Calculated properties

When interstitial H (charge -1; 2.2 Å into the amorphous SiO2 from the Si0.75Ge0.25/SiO2 interface at the channel's upper face; nearest its centre are H at 0.0 Å, Si at 1.5 Å and O at 2.5 Å) in a stack of HfO2/SiO2/Si0.75Ge0.25(001) (channel strained to Si) is calculated with PBEsol on HSE06 geometries (remark: atoms' shifts narrowly missed their lab check; one small model of the interface; the alloy is an ordered stand-in; includes a wider rearrangement of the stack; atoms move off their sites), the initial-state shift in the 1s binding energy of one oxygen atom caused by the defect centered 4.0 Å away is -0.09 eV. When interstitial H (charge -1; 5.3 Å into the amorphous SiO2 from the interface at the Si face (0001) of 4H-SiC; nearest its centre are H at 0.0 Å, Si at 1.5 Å and O at 2.5 Å) in a stack of N-incorporated SiO2 on the polar surfaces of 4H-SiC is calculated with PBEsol on HSE06 geometries (remark: atoms' shifts narrowly missed their lab check; one small model of the interface; atoms move off their sites), the initial-state shift in the 1s binding energy of one oxygen atom caused by the defect centered 2.9 Å away is -0.42 eV, the initial-state shift in the 2p binding energy of one silicon atom caused by the defect centered 3.0 Å away is -0.61 eV, the initial-state shift in the 1s binding energy of one oxygen atom caused by the defect centered 3.1 Å away is -0.48 eV, the initial-state shift in the 2p binding energy of one silicon atom caused by the defect centered 3.5 Å away is -0.49 eV, the initial-state shift in the 2p binding energy of one silicon atom caused by the defect centered 3.7 Å away is -0.49 eV and the initial-state shift in the 2p binding energy of one silicon atom caused by the defect centered 3.9 Å away is -0.59 eV.